Computed values

With r2SCAN+SOC, we obtain for Ag2 Ba1 Ge1 Se4 (I222) (remark: The undoped crystal's own electrons and holes change the coefficient by 10 μV/K or more up to 10¹⁸ per cm³ at 600 K and up to 10¹⁹ at 900 K, and the second set's often at heavier doping and lower temperature too. Those values hang on the gap, and on giving electrons and holes the same relaxation time. r2SCAN usually makes a gap too narrow. HSE06 gives these bands a gap of 0.93 eV) an intrinsic c-axis thermopower at 300 K of -226 μV K⁻¹, an intrinsic c-axis thermopower at 600 K of -146 μV K⁻¹ and an intrinsic c-axis thermopower at 900 K of -112 μV K⁻¹.

Calculations on Ba2 Si1 Te4 (P2<sub>1</sub>/m) with r2SCAN+SOC yield an intrinsic thermopower along the most conductive direction at 600 K of 435 μV K⁻¹, an intrinsic thermopower along the most conductive direction at 900 K of 299 μV K⁻¹, an undoped Seebeck coefficient along the second-best conducting direction at 600 K of -730 μV K⁻¹, an undoped Seebeck coefficient along the second-best conducting direction at 900 K of -570 μV K⁻¹, an intrinsic S at T = 600 K along the principal axis with the smallest σ of 786 μV K⁻¹ and an intrinsic S at T = 900 K along the principal axis with the smallest σ of 489 μV K⁻¹.

Calculations on beta-Ag2Te (P21/c) with r2SCAN+SOC (remark: The undoped crystal's own electrons and holes change the coefficient by 10 μV/K or more up to 10²⁰ per cm³ at 300 K, up to 10²⁰ at 600 K and up to 10²⁰ at 900 K, and the second set's often at heavier doping and lower temperature too. Those values hang on the overlap, and on giving electrons and holes the same relaxation time. r2SCAN can close a real gap. HSE06 gives these bands a gap of 0.03 eV) yield an intrinsic S at T = 300 K along the principal axis with the smallest σ of 171 μV K⁻¹, an intrinsic S at T = 600 K along the principal axis with the smallest σ of 150 μV K⁻¹ and an intrinsic S at T = 900 K along the principal axis with the smallest σ of 124 μV K⁻¹.

With r2SCAN+SOC, we obtain for C4 Ir1 Sc3 (Immm) (remark: The undoped crystal's own electrons and holes change the coefficient by 10 μV/K or more up to 10²¹ per cm³ at 300 K, up to 10²¹ at 600 K and up to 10²¹ at 900 K, and the second set's often at heavier doping and lower temperature too. Those values hang on the overlap, and on giving electrons and holes the same relaxation time. r2SCAN can close a real gap) an intrinsic S at 300 K of 8 μV K⁻¹, an intrinsic S at 600 K of 15 μV K⁻¹ and an intrinsic S at 900 K of 20 μV K⁻¹.